Relaxed structures from a DFT study of MoBr4 adsorbed on Mo(110) precovered with 10.7 NH per nm²

They can include metastable forms and reference structures, such as a clean host or a free molecule. Learned potentials proposed many of the starting structures, and made any amorphous part.

A slab (Br4H12Mo65N12), relaxed in rev-vdW-DF2 with the first 32 atoms held:
93
Lattice="10.9074 0 0 -3.6358 10.2836 0 0 0 25" pbc="T T F"
Mo 0 0 6
Mo 2.727 0 6
Mo 5.454 0 6
Mo 8.181 0 6
Mo -0.909 2.571 6
Mo 1.818 2.571 6
Mo 4.545 2.571 6
Mo 7.272 2.571 6
Mo -1.818 5.142 6
Mo 0.909 5.142 6
Mo 3.636 5.142 6
Mo 6.363 5.142 6
Mo -2.727 7.713 6
Mo 0 7.713 6
Mo 2.727 7.713 6
Mo 5.454 7.713 6
Mo 0.909 1.285 8.226
Mo 3.636 1.285 8.226
Mo 6.363 1.285 8.226
Mo 9.089 1.285 8.226
Mo 0 3.856 8.226
Mo 2.727 3.856 8.226
Mo 5.454 3.856 8.226
Mo 8.181 3.856 8.226
Mo -0.909 6.427 8.226
Mo 1.818 6.427 8.226
Mo 4.545 6.427 8.226
Mo 7.272 6.427 8.226
Mo -1.818 8.998 8.226
Mo 0.909 8.998 8.226
Mo 3.636 8.998 8.226
Mo 6.363 8.998 8.226
Mo 5.415 0.015 10.443
Mo 8.163 0.071 10.428
Mo 7.248 2.646 10.413
Mo -1.811 5.148 10.443
Mo 6.348 5.221 10.431
Mo 5.422 7.786 10.437
Mo 0.005 0.006 10.465
Mo 1.836 2.526 10.471
Mo -0.892 2.576 10.473
Mo 4.488 2.603 10.472
Mo 0.925 5.109 10.489
Mo 3.583 5.175 10.47
Mo -2.724 7.725 10.468
Mo 0.022 7.669 10.485
Mo 2.672 7.738 10.477
Mo -0.876 10.241 10.486
Mo 6.249 1.657 12.598
Mo 5.321 4.287 12.628
Mo 3.509 9.386 12.644
Mo 8.977 1.366 12.728
Mo -0.043 3.671 12.695
Mo 8.051 3.933 12.71
Mo -0.963 6.2 12.726
Mo 7.174 6.53 12.73
Mo 4.401 6.829 12.659
Mo -1.849 8.817 12.72
Mo 3.709 0.889 12.772
Mo 0.913 1.111 12.799
Mo 2.806 3.421 12.789
Mo 6.258 9.091 12.75
Mo 1.882 5.981 12.857
Mo 0.911 8.6 12.877
N 4.687 2.596 13.649
N 5.494 0.022 13.709
N 3.681 5.126 13.749
N 2.796 7.718 13.733
N -1.356 4.578 13.943
N -0.454 2.08 13.954
N 7.652 2.32 13.954
N 6.76 4.901 13.96
N 5.854 7.471 13.982
N -3.161 9.761 13.969
N 4.932 10.04 13.992
N -2.096 7.261 14.097
H 5.53 0.003 14.745
H 4.701 2.583 14.678
H 3.714 5.131 14.78
H 2.83 7.772 14.766
H 8.198 7.206 14.925
Br 2.315 1.784 15.035
H -0.51 2.137 14.978
H 7.602 2.324 14.98
H -1.379 4.575 14.969
H 6.723 4.918 14.986
H 5.79 7.494 15.008
Mo -0.227 7.669 14.952
H -3.126 9.737 14.999
H 4.901 10.069 15.019
Br 1.116 5.552 15.504
Br 1.52 8.785 16.533
Br -1.83 8.647 16.75

A slab (Br4H12Mo65N12), relaxed in rev-vdW-DF2 with the first 32 atoms held:
93
Lattice="10.9074 0 0 -3.6358 10.2836 0 0 0 25" pbc="T T F"
Mo 0 0 6
Mo 2.727 0 6
Mo 5.454 0 6
Mo 8.181 0 6
Mo -0.909 2.571 6
Mo 1.818 2.571 6
Mo 4.545 2.571 6
Mo 7.272 2.571 6
Mo -1.818 5.142 6
Mo 0.909 5.142 6
Mo 3.636 5.142 6
Mo 6.363 5.142 6
Mo -2.727 7.713 6
Mo 0 7.713 6
Mo 2.727 7.713 6
Mo 5.454 7.713 6
Mo 0.909 1.285 8.226
Mo 3.636 1.285 8.226
Mo 6.363 1.285 8.226
Mo 9.089 1.285 8.226
Mo 0 3.856 8.226
Mo 2.727 3.856 8.226
Mo 5.454 3.856 8.226
Mo 8.181 3.856 8.226
Mo -0.909 6.427 8.226
Mo 1.818 6.427 8.226
Mo 4.545 6.427 8.226
Mo 7.272 6.427 8.226
Mo -1.818 8.998 8.226
Mo 0.909 8.998 8.226
Mo 3.636 8.998 8.226
Mo 6.363 8.998 8.226
Mo 2.685 0.029 10.445
Mo 5.443 0.071 10.426
Mo 1.773 2.605 10.449
Mo 4.545 2.645 10.418
Mo 7.279 2.58 10.438
Mo 0.876 5.149 10.441
Mo 6.348 5.152 10.449
Mo 2.71 7.772 10.438
Mo 8.184 0.003 10.46
Mo 10.001 2.533 10.472
Mo -1.797 5.101 10.487
Mo 3.6 5.188 10.466
Mo -2.704 7.67 10.549
Mo -0.037 7.734 10.485
Mo 5.445 7.703 10.451
Mo -3.609 10.25 10.483
Mo 3.579 1.647 12.598
Mo 2.601 4.155 12.608
Mo 1.746 6.787 12.636
Mo 0.837 9.396 12.641
Mo 9.002 1.14 12.7
Mo 6.263 1.383 12.71
Mo 8.1 3.735 12.688
Mo 7.258 6.308 12.742
Mo 6.328 8.909 12.741
Mo 3.54 9.092 12.748
Mo 1.038 0.897 12.803
Mo -0.081 3.484 12.809
Mo 5.346 3.952 12.781
Mo -0.789 6.017 12.829
Mo 4.499 6.524 12.771
Mo -1.694 8.591 12.946
N 2.894 0.057 13.746
N 1.011 5.081 13.705
N 0.194 7.723 13.735
N 7.821 2.097 14.035
N 4.907 2.315 13.968
N 3.974 4.877 13.964
N -2.198 6.917 14.027
N 5.967 7.279 13.985
N 3.155 7.47 13.993
N -3.156 9.537 14.027
N 5.035 9.844 13.973
N 2.248 10.061 13.992
H 1.036 5.095 14.738
H 2.918 0.102 14.775
H 0.214 7.685 14.765
H 7.33 1.771 14.889
H 4.85 2.329 14.994
Mo 9.281 3.275 14.963
H 3.874 4.911 14.985
H 5.974 7.364 15.008
H 3.111 7.507 15.018
H -3.26 9.645 15.044
H 5.021 9.974 14.997
H 2.225 10.094 15.019
Br 0.777 2.255 15.127
Br 6.943 4.609 15.082
H -2.264 6.856 15.053
Br -0.771 5.048 16.578
Br 8.737 1.53 16.873

A slab (Br4H12Mo65N12, net moment 0.9 μB), relaxed in rev-vdW-DF2 with the first 32 atoms held:
93
Lattice="10.9074 0 0 -3.6358 10.2836 0 0 0 25" pbc="T T F"
Mo 0 0 6
Mo 2.727 0 6
Mo 5.454 0 6
Mo 8.181 0 6
Mo -0.909 2.571 6
Mo 1.818 2.571 6
Mo 4.545 2.571 6
Mo 7.272 2.571 6
Mo -1.818 5.142 6
Mo 0.909 5.142 6
Mo 3.636 5.142 6
Mo 6.363 5.142 6
Mo -2.727 7.713 6
Mo 0 7.713 6
Mo 2.727 7.713 6
Mo 5.454 7.713 6
Mo 0.909 1.285 8.226
Mo 3.636 1.285 8.226
Mo 6.363 1.285 8.226
Mo 9.089 1.285 8.226
Mo 0 3.856 8.226
Mo 2.727 3.856 8.226
Mo 5.454 3.856 8.226
Mo 8.181 3.856 8.226
Mo -0.909 6.427 8.226
Mo 1.818 6.427 8.226
Mo 4.545 6.427 8.226
Mo 7.272 6.427 8.226
Mo -1.818 8.998 8.226
Mo 0.909 8.998 8.226
Mo 3.636 8.998 8.226
Mo 6.363 8.998 8.226
Mo 8.17 0.07 10.402
Mo 4.501 2.574 10.431
Mo 9.989 2.58 10.443
Mo 6.34 5.204 10.432
Mo 2.695 7.743 10.413
Mo 5.433 7.778 10.412
Mo 0.014 0.007 10.463
Mo 5.384 0.024 10.468
Mo 1.821 2.545 10.468
Mo 7.221 2.621 10.461
Mo -1.812 5.147 10.49
Mo 0.941 5.119 10.529
Mo 3.578 5.161 10.499
Mo -2.716 7.72 10.481
Mo 0.026 7.669 10.491
Mo -0.894 10.248 10.467
Mo 6.19 1.564 12.635
Mo 5.359 4.219 12.635
Mo 4.415 6.833 12.632
Mo 3.593 9.378 12.572
Mo 0.852 1.097 12.717
Mo 8.988 1.39 12.729
Mo 2.832 3.579 12.715
Mo 8.073 3.936 12.745
Mo 7.157 6.513 12.732
Mo 0.988 8.824 12.68
Mo 6.258 9.074 12.714
Mo -0.044 3.678 12.77
Mo -0.941 6.276 12.786
Mo -1.828 8.798 12.753
Mo 3.529 0.939 12.855
Mo 1.832 6.039 12.988
N 4.646 2.525 13.715
N 2.776 7.81 13.664
N 3.822 5.182 13.757
N 7.62 2.29 13.934
N -3.173 9.766 13.941
N -0.434 2.046 13.986
N 1.42 4.266 14.037
N -1.367 4.632 13.989
N 6.761 4.888 13.989
N -2.288 7.198 13.98
N 5.849 7.47 13.972
N 4.944 10.037 13.957
H 4.673 2.56 14.746
H 2.835 7.891 14.691
H 3.85 5.133 14.786
H -0.439 2.016 15.012
H 7.53 2.289 14.957
H -1.433 4.714 15.01
H 6.734 4.933 15.014
H -2.353 7.234 15.007
H 5.834 7.5 14.998
H -3.247 9.795 14.966
H 4.87 10.04 14.98
H 1.403 4.253 15.065
Mo -0.031 9.442 15.069
Br 2.431 1.417 15.342
Br 0.531 6.86 15.27
Br 2.095 10.2 16.116
Br -1.817 8.704 16.807

A slab (Br4H12Mo65N12), relaxed in rev-vdW-DF2 with the first 32 atoms held:
93
Lattice="10.9074 0 0 -3.6358 10.2836 0 0 0 25" pbc="T T F"
Mo 0 0 6
Mo 2.727 0 6
Mo 5.454 0 6
Mo 8.181 0 6
Mo -0.909 2.571 6
Mo 1.818 2.571 6
Mo 4.545 2.571 6
Mo 7.272 2.571 6
Mo -1.818 5.142 6
Mo 0.909 5.142 6
Mo 3.636 5.142 6
Mo 6.363 5.142 6
Mo -2.727 7.713 6
Mo 0 7.713 6
Mo 2.727 7.713 6
Mo 5.454 7.713 6
Mo 0.909 1.285 8.226
Mo 3.636 1.285 8.226
Mo 6.363 1.285 8.226
Mo 9.089 1.285 8.226
Mo 0 3.856 8.226
Mo 2.727 3.856 8.226
Mo 5.454 3.856 8.226
Mo 8.181 3.856 8.226
Mo -0.909 6.427 8.226
Mo 1.818 6.427 8.226
Mo 4.545 6.427 8.226
Mo 7.272 6.427 8.226
Mo -1.818 8.998 8.226
Mo 0.909 8.998 8.226
Mo 3.636 8.998 8.226
Mo 6.363 8.998 8.226
Mo 5.442 0.074 10.432
Mo 9.998 2.52 10.441
Mo 1.788 2.591 10.438
Mo 4.519 2.645 10.434
Mo 7.27 2.573 10.442
Mo 6.344 5.148 10.438
Mo 0.886 5.153 10.435
Mo 3.622 5.205 10.422
Mo 5.448 7.703 10.446
Mo 2.705 7.782 10.431
Mo 2.672 0.029 10.492
Mo 8.192 0.009 10.456
Mo 9.104 5.095 10.47
Mo -0.043 7.729 10.484
Mo 8.185 7.672 10.538
Mo -3.608 10.248 10.556
Mo 3.485 1.655 12.649
Mo 8.19 3.714 12.631
Mo 2.617 4.251 12.618
Mo 1.749 6.803 12.635
Mo 0.81 9.389 12.648
Mo 6.234 1.349 12.681
Mo 0.086 3.453 12.689
Mo 7.263 6.28 12.737
Mo 6.265 8.855 12.728
Mo 3.541 9.09 12.729
Mo 8.979 1.224 12.773
Mo 5.366 3.908 12.766
Mo -0.776 5.996 12.782
Mo 4.486 6.511 12.761
Mo -1.691 8.523 12.922
Mo 0.94 0.807 13.024
N 1.865 2.584 13.678
N 0.97 5.115 13.7
N 0.181 7.71 13.726
N -0.756 10.279 13.797
N 4.931 2.275 13.956
N 4.018 4.872 13.979
N -2.186 6.845 14.022
N 5.957 7.231 13.992
N 3.152 7.475 13.987
N -3.176 9.343 14.011
N 5.008 9.865 13.972
N 2.233 10.055 13.967
H 1.869 2.648 14.708
H 0.973 5.078 14.734
H 2.942 0.015 14.826
H 0.181 7.66 14.755
Mo 8.946 2.842 14.931
Br 6.923 4.475 14.908
H 4.952 2.244 14.984
H 3.964 4.885 15.005
H -2.239 6.774 15.048
H 5.973 7.304 15.017
H 3.111 7.521 15.012
H 7.607 9.323 15.028
H 4.934 9.891 14.998
H 2.264 10.164 14.989
Br 0.045 1.383 15.742
Br -0.837 4.695 16.327
Br 7.52 1.414 16.478

A slab (Br4H12Mo65N12), relaxed in rev-vdW-DF2 with the first 32 atoms held:
93
Lattice="10.9074 0 0 -3.6358 10.2836 0 0 0 25" pbc="T T F"
Mo 0 0 6
Mo 2.727 0 6
Mo 5.454 0 6
Mo 8.181 0 6
Mo -0.909 2.571 6
Mo 1.818 2.571 6
Mo 4.545 2.571 6
Mo 7.272 2.571 6
Mo -1.818 5.142 6
Mo 0.909 5.142 6
Mo 3.636 5.142 6
Mo 6.363 5.142 6
Mo -2.727 7.713 6
Mo 0 7.713 6
Mo 2.727 7.713 6
Mo 5.454 7.713 6
Mo 0.909 1.285 8.226
Mo 3.636 1.285 8.226
Mo 6.363 1.285 8.226
Mo 9.089 1.285 8.226
Mo 0 3.856 8.226
Mo 2.727 3.856 8.226
Mo 5.454 3.856 8.226
Mo 8.181 3.856 8.226
Mo -0.909 6.427 8.226
Mo 1.818 6.427 8.226
Mo 4.545 6.427 8.226
Mo 7.272 6.427 8.226
Mo -1.818 8.998 8.226
Mo 0.909 8.998 8.226
Mo 3.636 8.998 8.226
Mo 6.363 8.998 8.226
Mo 8.158 0.083 10.431
Mo 4.506 2.594 10.447
Mo 7.245 2.645 10.431
Mo 6.346 5.222 10.446
Mo 5.426 7.788 10.435
Mo 0.01 0.014 10.483
Mo 5.408 0.02 10.464
Mo 1.834 2.523 10.451
Mo -0.895 2.583 10.483
Mo 0.92 5.109 10.479
Mo -1.81 5.152 10.459
Mo 3.585 5.167 10.476
Mo -2.72 7.723 10.482
Mo 0.012 7.666 10.466
Mo 2.681 7.732 10.459
Mo -0.881 10.237 10.463
Mo 3.51 9.408 12.634
Mo 0.906 1.07 12.747
Mo 6.211 1.714 12.652
Mo 2.788 3.486 12.701
Mo -0.02 3.656 12.707
Mo 8.06 3.934 12.721
Mo 5.313 4.273 12.659
Mo -0.937 6.214 12.745
Mo 4.399 6.836 12.66
Mo 6.23 9.072 12.74
Mo 3.662 0.907 12.782
Mo 8.976 1.37 12.751
Mo 1.852 6.033 12.833
Mo 7.182 6.525 12.751
Mo 0.933 8.641 12.776
Mo -1.838 8.795 12.754
N 5.513 0.035 13.682
N 4.538 2.607 13.716
N 3.644 5.146 13.729
N 2.79 7.748 13.709
N -1.345 4.585 13.945
N -0.367 2.068 13.978
N 7.662 2.327 13.985
N 6.756 4.898 13.977
N 5.846 7.462 13.994
N -3.191 9.75 13.954
N 4.929 10.04 13.996
N -2.101 7.236 14.098
H 4.545 2.603 14.748
H 2.807 7.807 14.744
H 1.884 10.273 14.716
H 3.659 5.116 14.76
H -0.441 2.084 15.002
H 7.625 2.348 15.011
H -1.39 4.596 14.97
H 6.731 4.92 15.004
H 8.263 7.129 14.974
H 5.799 7.486 15.02
Mo -0.256 7.905 15.013
H -3.233 9.763 14.981
H 4.885 10.044 15.022
Br 2.914 0.403 15.28
Br 1.019 5.678 15.44
Br 1.636 8.7 16.632
Br -1.933 8.017 17.039
